crystal & symmetry & functional & calculated absorption threshold measured from the band-gap energy [eV] & optical absorption edge at 10 μm⁻¹ (direct transitions only) [eV] & direct optical absorption coefficient α at λ = 589 nm [per μm] & limiting efficiency of a 0.5-micrometre-thick solar cell based on the direct absorption spectrum [%] \\
\hline
hexagonal Y$_{3}$BeCrS$_{7}$ & P6$_{3}$ & r²SCAN shifted to the HSE06 gap & 0.05 & 3.16 & 0.00 & 18.4 \\
orthorhombic LiMnHfS$_{4}$ & Imma & r²SCAN shifted to the HSE06 gap & 0.15 & 1.30 & 11 & 27.6 \\
triclinic Rb$_{2}$CuPu$_{3}$O$_{12}$ & P-1 & r²SCAN shifted to the HSE06 gap & 0.12 & 2.52 & 0.00 & 12.2 \\
monoclinic K$_{2}$BaZn$_{2}$Se$_{4}$ & C2/m & r²SCAN+rVV10 shifted to the HSE06 gap & 0.31 & 3.77 & 0.00 & 6.4 \\
CaMg2AsN & P4/mmm & r²SCAN shifted to the HSE06 gap & 0.09 & 1.90 & 12 & 19.0 \\
hexagonal cadmium selenide (CdSe) & P6$_{3}$mc & r²SCAN+rVV10 shifted to the HSE06 gap & 0.03 & 2.98 & 5.5 & 29.8 \\
Cu2HgGeSeS3 & Cm & r²SCAN shifted to the HSE06 gap & 0.01 & 1.98 & 12 & 30.3 \\
orthorhombic Zn$_{3}$MnO$_{4}$ & Pmn2$_{1}$ & r²SCAN+U shifted to the HSE06 gap & 0.06 & 3.75 & 4.2 & 27.7 \\
monoclinic NaGeSe$_{2}$ & P2/m & r²SCAN+rVV10 shifted to the HSE06 gap & 0.48 & 3.19 & 3.4 & 23.1 \\
tetragonal cadmium oxide (CdO) & P4$_{2}$/mnm & r²SCAN shifted to the HSE06 gap & 0.00 & 1.72 & 12 & 32.8 \\
monoclinic YScNi$_{2}$Sb$_{2}$ & Pm & r²SCAN shifted to the HSE06 gap & 0.90 & 1.36 & 46 & 4.7 \\
orthorhombic FeZr$_{6}$Br$_{14}$ & Cmce & r²SCAN+rVV10 shifted to the HSE06 gap & 0.10 & 2.38 & 0.00 & 17.2 \\
trigonal NaInZrBr$_{6}$ & P-31c & r²SCAN+rVV10 shifted to the HSE06 gap & 0.35 & 2.72 & 0.00 & 10.7 \\
monoclinic SrLaMnTiO$_{6}$ & Pc & r²SCAN+U shifted to the HSE06 gap & 0.59 & 2.77 & 0.00 & 6.8 \\
trigonal CsMnRuCl$_{6}$ & P312 & r²SCAN+U+rVV10 shifted to the HSE06 gap & 0.03 & 2.18 & 1.5 & 11.3 \\
TlTaSe3 & Pnma & r²SCAN shifted to the HSE06 gap + SOC & 0.08 & 0.98 & 11 & 19.7 \\